Ti$_{2}$AgCuAl$_{2}$ (Amm2), neutral point defect Ag$_\text{Ti}$ (next to 3 Ag, 5 Al, 4 Cu and 4 Ti), periodic cell with 36 atoms / PBEsol / density of states within about 0.4 eV of the Fermi energy 0.810 states/eV per atom / spin polarization near E$_{F}$ -4.64 % / net magnetic moment of the simulation cell (spin only) 7.705 μB / largest single-site spin moment (m$_{max}$) 0.880 μB
Pt$_{5}$S$_{4}$Se$_{6}$ (P$\bar{3}$m1), neutral point defect V$_\text{Pt}$ (site 3 of 3), periodic cell with 60 atoms / rVV10 / density of states within about 0.4 eV of the Fermi energy 0.302 states/eV per atom
Co$_{2}$AuSi$_{4}$ (R$\bar{3}$m), point defect Li$_\text{Au}$, 1 out of 4 / rev-vdW-DF2 / density of states within about 0.4 eV of the Fermi energy 0.391 states/eV per atom
TiAl$_{7}$ (Fm$\bar{3}$m), neutral point defect Al$_\text{Ti}$, periodic cell with 32 atoms / r²SCAN / density of states within about 0.4 eV of the Fermi energy 0.516 states/eV per atom